1. TaVO5 (Cc): r2SCAN+U+rVV10 net moment 0.00 μB/atom
2. Sc2TaB6 (P6/mmm): r2SCAN net moment 0.00 μB/atom
3. TaSiP (P4/nmm): r2SCAN net moment 0.00 μB/atom
4. BaGe2O5 (Cmce): HSE06 net moment 0.00 μB/atom
5. Be2VN3 (Cc): r2SCAN net moment 0.00 μB/atom
6. AlN (F-43m): r2SCAN+rVV10 net moment 0.00 μB/atom
7. Hf4ReRh2Ir (P4/mmm): r2SCAN net moment 0.00 μB/atom
8. reidite (ZrSiO4): r2SCAN net moment 0.00 μB/atom
9. Ru2ZnIn4Sn (P4_2/m): HSE06 net moment 0.00 μB/atom
10. TlPbO3 (R-3): r2SCAN (remark: the magnetic order is undecided) net moment 0.06 μB/atom
11. TlInSe2 (R3m): HSE06+D3 net moment 0.00 μB/atom
12. GeSiAs2 (R3m): r2SCAN+rVV10 net moment 0.00 μB/atom
13. CsAl3GeSb2 (P4_2/mmc): HSE06 net moment 0.00 μB/atom
14. Tl3TaTe4 (I-43m): r2SCAN+rVV10 net moment 0.00 μB/atom
15. ZnGeN2 (Pmc21): HSE06 net moment 0.00 μB/atom
16. CrGeO3 (P-31m): r2SCAN net moment 0.00 μB/atom
17. Ge2TeSe (R3m): HSE06 net moment 0.00 μB/atom
18. ilmenite MgIrO3: r2SCAN net moment 0.20 μB/atom
19. ZnMoN2 (P6_3/mmc): r2SCANh net moment 0.00 μB/atom
20. RbK3O (Cmcm): PBEsol net moment 0.00 μB/atom
21. Cs2Sb2(O2)F10 (P2/m): r2SCAN+rVV10 net moment 0.00 μB/atom
22. D03 Fe3Al: r2SCAN net moment 1.86 μB/atom; vs observed: saturation moment per atom 1.3 μB
23. Rh2MoO6 (P4_2/mnm): HSE06 net moment 0.00 μB/atom
24. Ba3P2 (I-42d): r2SCAN+rVV10 net moment 0.00 μB/atom